rev-vdW-DF2 run on hydroxylated α-cristobalite SiO2(101) (single silanols, 4.9 OH/nm²), band of the C-H stretch of CH bonded to two C and Hf (8 modes per cell) at the reacting site after the step O-H* + Hf(MeCp)2Me(OMe) → O-Hf(MeCp)2Me* + MeOH, 1.6 nm² cell (remark: not checked against measurements; the product may have lower forms) finished: infrared intensity (per cell, field normal to the surface) = 6.6 km/mol
rev-vdW-DF2 with HSE06 band edges run on cubic MgSe4Zn3 in P-43m, calcium-on-magnesium substitution, an ordered alloy, with the pure elements as reservoirs (remark: not checked against measurements) finished: formation energy with Fermi level in mid gap = -0.41 eV, most stable charge with Fermi level in mid gap = 0.00 e
ωB97M-V/SMD//B3LYP-D4 with 12 explicit outer waters run on reaction [Ru(CH3N5)2(OH)2(H2O)2]⁺(aq) ⇌ [Ru(CH2N5)(CH3N5)(OH)2(H2O)2](aq) + H⁺(aq), ligand, in any protonation state: 5-aminotetrazolate (remark: this method missed its lab check; the method's mean absolute error on like measurements is 1.6 log units) finished: pKa at 25 °C = 3.3, standard Gibbs energy of reaction at 25 °C = 19.0 kJ/mol
B2GP-PLYP-D3(BJ)//ωB97X-D3(BJ) run on gas-phase ion-pair formation e⁻ + Mg(EtCp)F → Mg(EtCp)⁺ + F⁻ + e⁻ (remark: not checked against measurements) finished: thermochemical threshold energy at 0 K = 9.14 eV
rev-vdW-DF2 run on reaction Rh(acac)(cod)* + O* → Rh(CH3C(O)CHC(CH2)O)(cod)* + OH* on Rh(211), acac: acetylacetonate, cod: 1,5-cyclooctadiene (remark: this method missed its lab check; the barrier may be too low, as DFT didn't follow the whole path; the barrier may be far too high, as the path may not begin at the reactant's lowest pose) finished: activation barrier from the separately adsorbed reactants = 1.10 eV
r²SCAN run on cubic CuZn in Pm-3m, in tension along [100], other stresses relaxed finished: transverse strain (along [010], at 1% tensile strain) = -0.5 %, transverse strain (along [010], at 2.5% tensile strain) = -1.2 %, transverse strain (along [010], at 3.1% tensile strain) = -1.4 %, transverse strain (along [010], at 3.8% tensile strain) = -1.7 %, transverse strain (along [010], at 4.4% tensile strain) = -2.0 %, transverse strain (along [010], at 5% tensile strain) = -2.3 %
RPBE on rescaled PBEsol geometries run on cubic Ni (nickel) in Fm-3m, substrate-free layer, 1.1 nm thick, parallel to the (110) plane, 9 atomic layers finished: largest atomic magnetic moment = 0.78 μB, lowest atomic magnetic moment (negative if opposed to the largest) = 0.65 μB, net sum of the atomic magnetic moments (per 9-atom cell) = 6.27 μB
r2SCAN on HSE06 geometries run on 4H-SiC in P63mc, Mg on Si's site next to interstitial O, 4H polytype, charge -1, spin 1/2, on the quasi-cubic site of Si, about Cs symmetry, nucleus: C with 3 Si at 1.82 to 1.84 Å and 1 Mg at 2.07 Å, 3.17 Å from the atom with the most spin (remark: in a test radical the isotropic part was over 25% off the all-electron value) finished: isotropic ¹³C hyperfine coupling a = 30.6 MHz, axial ¹³C hyperfine coupling b (A∥ = a + 2b) = 6.22 MHz
PBEsol ΔSCF on r2SCAN+rVV10 geometries run on hydroxylated (111) surface of bixbyite-type In2O3 with a bridging OH coverage of 3.4 nm⁻², Hf atom (in Cl3Hf; bonded to 3 Cl, and to 3 O of the surface) of reacted HfCl4 (split into Cl3Hf (on In and O) and Cl (on In)), coverage 0.56 per nm² (remark: its lab check passed, but had no case like this; its calibration, in a metal, may not carry over; other products may be lower; less sure for a transition metal in a compound) finished: core-level Hf 4f7/2 binding energy (from the vacuum level of the adsorbate-free surface, calibrated to one measured line) = 20.71 eV
r2SCAN on HSE06 geometries run on rutile SnO2 in P42/mnm, Ir on Sn's site, charge +1, spin 1, about D2h symmetry, nucleus: Ir with 6 O at 1.94 to 1.97 Å, part of the defect and with the most spin (remark: transition-metal guests' couplings missed their lab check; the orbital term is left out, and may be large; the isotropic part lacks core polarization; in a test radical the isotropic part was over 25% off the all-electron value) finished: axial ¹⁹³Ir hyperfine coupling b (A∥ = a + 2b) = 9.27 MHz
r2SCAN+rVV10 run on InAs(110) (clean surface), etch step PF3(g) → F (on 1 In) + PF2 (on 1 As) (PF3 breaking its P-F bond), 1.57 nm² cell (remark: the saddle may be that of another motion) finished: change in the cell's outward dipole (at the transition state, from the surface before the step) = -0.30 e Å
r²SCAN run on amorphous indium gallium zinc oxide with an atomic ratio of In:Ga:Zn = 1:2:1, O atom (bonded to 1 In and 2 Ga; 3.32 Å from the defect) at interstitial H (charge -1; as a hydroxyl; nearest metals In at 2.6 Å, In at 2.6 Å, Ga at 2.7 Å, Ga at 2.8 Å and Ga at 3.0 Å) (remark: not checked against measurements; a learned potential made the glass; metals trap two of the electrons, and in HSE06 such forms are almost never as stable as charge +1; includes a lasting rearrangement of the glass; without the cell's charged background, about 0.2 eV higher per unit of positive charge; with the core hole its sign may differ) finished: initial-state O 1s binding-energy shift (relative to its element's mean in the defect-free film) = -0.28 eV, initial-state O 1s binding-energy shift (relative to the same atom without the defect) = -0.12 eV
r²SCAN run on (Mg, Ta) co-doped monoclinic Hf0.5Zr0.5O2 (P21/c) with 6.25% Mg and 12.5% Ta on the cation sites, stress-free, one quasi-random Hf13Zr13Ta4Mg2O64 cell finished: mean static permittivity (at fixed strain) = 19.5, lowest principal static permittivity (at fixed strain) = 16.1, middle principal static permittivity (at fixed strain) = 20.2, highest principal static permittivity (at fixed strain) = 22.3
ωB97M-V//r2SCAN+rVV10 run on five-coordinate site of α-AlF3(01-12), reaction Al(NMe3)* + 3 F* → Al vacancy + AlF3(NMe3)(g) at a top Al atom (originally bonded to 5 F), 1.92 nm² cell (remark: not checked against measurements) finished: desorption energy of the etch product = 5.30 eV
PBEsol ΔSCF on r2SCAN+rVV10 geometries run on bare, unpassivated (-111) surface of the monoclinic polymorph of ZrO2, C atom (bonded to 3 H and N; C-N 1.43 Å) of intact adsorbed Ta(NMe2)5, coverage 0.75 per nm² (remark: its lab check passed, but had no case like this; partly dissociated, with a bond stretched by over 18%) finished: core-level C 1s binding energy (from the vacuum level of the adsorbate-free surface, calibrated to one measured line) = 290.67 eV
r²SCAN run on germanium-I, complex formed by a sulfur substitutional and an aluminum substitutional, net spin 1 μB at charge 0 and 0 μB at charge -1 (remark: it has rearranged away from the named sites; one charge would lose its carrier to a band; depends on the cell's size) finished: mass-weighted displacement ΔQ between the charge states (0/-1) = 7.84 amu^½ Å, largest displacement of an atom between the charge states (0/-1) = 1.05 Å
r2SCAN+rVV10//rev-vdW-DF2 run on WO2Cl2(a) → WOCl2(a) + O(a) on Si-terminated t-WSi2(112) predosed to a coverage of 18.5 W atoms/nm², 1.24 nm² cell (remark: the same calculation in rev-vdW-DF2 missed its lab check on clean surfaces' barriers; the barrier may be too high, as the path starts above the reactants' lowest state; the surface itself rearranges; the layer is metastable; only an estimate, as no saddle converged; further bonds break past the saddle) finished: energy of the transition state relative to the gas-phase reactant = -7.42 eV
collision-limit rate theory on PBE0-D3(BJ)//ωB97X-D3(BJ) run on the gas-phase protolysis YCl3 + CH3OH → Y(CH3O)Cl2 + HCl (remark: the same calculation in ωB97M-V missed its lab check on rates; no saddle was found, and the real rate may be far lower; the pair may be trapped as a complex) finished: log10 of an upper bound on the rate constant in cm³ molecule⁻¹ s⁻¹ (100 °C, high-pressure limit) = -14.0, log10 of an upper bound on the rate constant in cm³ molecule⁻¹ s⁻¹ (200 °C, high-pressure limit) = -13.0, log10 of an upper bound on the rate constant in cm³ molecule⁻¹ s⁻¹ (300 °C, high-pressure limit) = -12.4, log10 of an upper bound on the rate constant in cm³ molecule⁻¹ s⁻¹ (400 °C, high-pressure limit) = -11.9
HISS run on diamond cubic elemental silicon in Fd-3m, complex formed by a nitrogen substitutional and a boron substitutional, net spin 0 μB at charge 0 and 1 μB at charge -1 (remark: such values missed their lab check) finished: relaxation energy (charge 0, from the geometry of charge -1) = 0.10 eV, Huang Rhys factor (charge 0, from the geometry of charge -1) = 2.7, effective phonon energy (charge 0, along the 0/-1 configuration coordinate) = 38 meV, relaxation energy (charge -1, from the geometry of charge 0) = 0.09 eV, Huang Rhys factor (charge -1, from the geometry of charge 0) = 2.5, effective phonon energy (charge -1, along the 0/-1 configuration coordinate) = 34 meV
r2SCAN with HSE06 band edges run on YAG (yttrium aluminium garnet) in Ia-3d, bismuth-on-yttrium substitution (remark: such peaks were too low in GaN) finished: emission peak if radiative (electron capture at charge +1) = 3.82 eV
PBEsol on r2SCAN geometries run on Sb2Te3 (diantimony tritelluride), struck Te lattice atom, tetradymite structure, bonded to 3 Sb, 140-atom cell at 0 K, at r2SCAN+rVV10's lattice, kicked about 3° off [11-20], 42° from pointing at a bonded neighbour, on a line that passes 0.2 Å from the Te atom 4.3 Å ahead, one trajectory after a recoil of 8.29 eV (remark: not checked against measurements) finished: energy stored in the relaxed damage = 2.02 eV
LAK on r2SCAN geometries run on non-crystalline Ga-Zn oxide of metal composition Ga:Zn = 1:1, Ga atom (bonded to 4 O; 3.17 Å from the defect) at interstitial H (charge +1; as a hydroxyl; nearest metals Zn at 2.2 Å, Zn at 2.5 Å, Ga at 2.7 Å, Zn at 2.7 Å and Ga at 2.8 Å) (remark: such values missed their lab check; a learned potential made the glass; includes a lasting rearrangement of the glass) finished: quadrupole coupling C_Q of ⁷¹Ga = -26.6 MHz
r2SCAN+rVV10 run on one Ir atom on free-standing pristine monolayer 1T-PtS2 (remark: this method missed its lab check; at its deepest site the atom has taken the place of one Pt, which it pushed off) finished: binding energy (at its deepest site, against the free atom, positive if bound) = 4.70 eV, energy relative to bulk Ir (at its deepest site) = 2.88 eV
r²SCAN run on amorphous In-Ga-Zn oxide (In:Ga:Zn = 2:3:1), In atom (bonded to 5 O; to 4 O without the defect; 2.62 Å from the defect) at interstitial H (charge +1; as a hydroxyl; nearest metals Zn at 2.3 Å, Ga at 2.6 Å, In at 2.6 Å, In at 2.7 Å and Ga at 2.9 Å) (remark: not checked against measurements; a learned potential made the glass; without the cell's charged background, about 0.2 eV higher per unit of positive charge; with the core hole its sign may differ) finished: initial-state In 1s binding-energy shift (relative to its element's mean in the defect-free film) = 0.70 eV, initial-state In 1s binding-energy shift (relative to the same atom without the defect) = 0.35 eV
r2SCAN with a full core hole run on non-crystalline In-Zn oxide of metal composition In:Zn = 2:1, O atom (of a hydroxyl; neighbours Zn at 2.00 Å (which has 4 O), In at 2.18 Å (6 O), In at 2.26 Å (6 O); H at 1.011 Å; 1.01 Å from the defect) at interstitial H (charge +1; as a hydroxyl; nearest metals Zn at 2.3 Å, In at 2.6 Å, In at 2.7 Å, In at 2.8 Å and In at 2.8 Å), 1 eV broadening, energy scale calibrated to ZnO's measured peak (remark: such values missed their lab check; a learned potential made the glass) finished: onset of the O K-edge absorption (where the cross-section reaches 0.25 Mb) = 533.53 eV, centroid of the O K-edge absorption (over 528 to 548 eV) = 539.60 eV, peak energy of the O K-edge absorption (1st of 2 peaks) = 536.1 eV, peak energy of the O K-edge absorption (2nd of 2 peaks) = 540.1 eV
HSE06 run on near-interfacial V_O in an amorphous Y2O3/SiO2 bilayer, both layers amorphous, 4.3 Å into the amorphous Y2O3 from interface 1, at a site bonded to 3 Y (remark: one site in one model; the glass itself may hold the carrier; this method missed its lab check) finished: transition level above valence band of amorphous Y2O3 (+1/0) = 4.27 eV, transition level below conduction band of amorphous Y2O3 (+1/0) = 0.88 eV, transition level above valence band of amorphous SiO2 (+1/0) = 5.85 eV, transition level below conduction band of amorphous SiO2 (+1/0) = 1.62 eV
r²SCAN run on cubic CoSi2 (cobalt disilicide) in Fm-3m, fluorite-type structure, in shear on (110) along [1-10], other stresses relaxed (remark: past the first instability in r2SCAN) finished: distance between the Si-Si neighbours that the load stretches most (at 21% shear strain) = 3.005 Å, distance between the Si-Si neighbours that the load stretches most (at 24.5% shear strain) = 3.071 Å, distance between the Si-Si neighbours that the load stretches most (at 28% shear strain) = 3.138 Å, distance between the Si-Si neighbours that the load stretches most (at 31.5% shear strain) = 3.204 Å, distance between the Si-Si neighbours that the load stretches most (at 35% shear strain) = 3.269 Å, distance between the Si-Si neighbours that the load stretches most (at 38.5% shear strain) = 3.334 Å
r2SCAN+rVV10//rev-vdW-DF2 run on SiH3 adsorbate on Ni/Si-terminated NiSi(111) with a preadsorbed Me-amd density of 1.9 nm⁻², 1.54 nm² cell, Me-amd: N,N'-dimethylacetamidinate (remark: the same calculation in rev-vdW-DF2 missed its lab check on clean surfaces; the layer rearranges into a higher form than its reference, and a lower one may exist; the search may have missed a lower arrangement of the layer; the clean surface's cell may differ in width) finished: change in adsorption energy from the clean surface (positive if weaker) = 0.35 eV
rev-vdW-DF2//r2SCAN+rVV10 run on β-Si3N4(0001) with 6.0 NH2 and 6.0 NH per nm², etch step (*N)2(*NH)Si(SH) + HF(g) → (*N)2SiF(SH) + *NH2 (HF breaking the Si-N back bond (to *NH)), 1.50 nm² cell (remark: not checked against measurements; the path runs on past a lower adduct) finished: reaction energy (from the separated reactants to the product) = 1.35 eV
ωB97M-V/SMD//B3LYP-D4 with 12 explicit outer waters and a learned potential's vibrations run on aqueous conversion of [Ga(C10H13N2O8)(H2O)] (octahedral, singlet, ligand bound by 2 amine N and 3 carboxyl O, protonated at carboxyl O) to [Ga(C10H13N2O8)] (octahedral, singlet, ligand bound by 2 amine N and 4 carboxyl O, protonated at carboxyl O), balanced by liquid water; ligand, in any protonation state: ethylenediaminetetraacetate (remark: not checked against measurements; unsure by about 10 kJ/mol) finished: standard Gibbs energy change at 25 °C = 12.0 kJ/mol
r2SCAN on HSE06 geometries run on cubic gallium monoarsenide, interstitial tungsten atom, charge +1, spin 1/2, about C3v symmetry finished: net spin on all the As atoms = 0.23 electrons, net spin on all the Ga atoms = 0.06 electrons, net spin on all the W atoms = 0.70 electrons
ωB97M-V/SMD//B3LYP-D4 run on Si-O bond breaking by H2F3⁻ in the water-solvated Si(OSiH3)(CH3)2-OSiH3 cluster model of a low-permittivity organosilicate, 3 further explicit waters, etchant at 1 mol/L, associative path (remark: this method missed its lab check; a lower path may exist) finished: Gibbs energy barrier at 25 °C (largest rise from the reactants or any minimum reached first) = 67.8 kJ/mol, log10 of the Eyring rate per bond in s⁻¹ (25 °C, 1 mol/L of etchant) = 0.9, log10 of the second-order Eyring rate constant per bond in L mol⁻¹ s⁻¹ (25 °C, dilute limit) = 0.9